Calculated properties

Compound & Case & Functional & Remark & Overall reaction energy from the free gas molecule and guest-free glass to the product (negative if downhill) [eV] \\
\hline
hydrogenated amorphous silicon carbide (SiC:H) with 42% H (modelled as Si40C44H60) & reaction Si-Si + NH3 → Si-NH2 + H-Si of one molecule with one Si-Si bond, at one 2.39 Å bond picked for a low transition state, with the attacked Si bonded to 2 C and 2 Si, and the leaving Si to 1 H, 2 C and 1 Si at angles of 98°, 116° and 116° to the bond & PBE0-D3(BJ) on r2SCAN+rVV10 geometries & the same calculation in r2SCAN+rVV10 missed its lab check on reaction energies; the glass is a bond-switching model & 0.02 \\